According to r²SCAN+rVV10, Ni2Fe(CN)6 (P-31m) has a net spin moment of 0.27 μ_B/atom.
According to r²SCAN, orthorhombic BaAg2SnSe4 (I222) has an optical dielectric constant calculated with r2SCAN of 6.91.
According to r²SCAN+rVV10, trigonal Ta9B3As5Te2 (P3m1) has a cell volume per atom of 16.9 A^3/atom.
According to r²SCAN+rVV10, monoclinic ThGeF8 (P2_1/m) has a cell volume per atom of 13.2 A^3/atom.
According to HSE06, triclinic calcium tantalum oxynitride (P1) has a formation energy from the elements of -2.46 eV per atom.
At the r²SCAN+U level, tetragonal Sr2MnCrO6 (P4/mmm) shows a maximum magnetic moment on an individual atom of 2.50 μB, a magnetic polarization J of 0.00 T and an energy gain of the FM state over the most stable alternative spin configuration of -56 meV per magnetic atom.
At the HSE06 level, Rb2TaBr4F2 (C2/m) shows a computed minimum direct band gap of 2.57 eV.
According to AFQMC on cohesion (with the RPA's size correction), orthorhombic phospham (P2_12_12_1) has a cohesive energy from auxiliary-field quantum Monte Carlo of 4.32 eV per atom and a correlation fraction of the cohesive energy (E_coh^corr/E_coh) of 46 %.
At the r²SCAN level, BaY2MnS5 (I4/mcm) shows a maximum magnetic moment on an individual atom of 3.99 μB, a magnetic polarization J of 0.00 T and an energy gain of the FM state over the most stable alternative spin configuration of -30 meV per magnetic atom.
According to r²SCAN, monoclinic PtRh2O5 (C2/c) has a cell volume per atom of 10.9 A^3/atom.
According to r²SCAN+rVV10, Tl4CaTe3 (I4/mcm) has a D_calc of 8.09 g/cm^3 and an E_coh of 3.12 eV per atom.
According to r²SCAN+rVV10, rhombohedral lithium tin trichloride (R3c) has a cell volume per atom of 24.3 A^3/atom.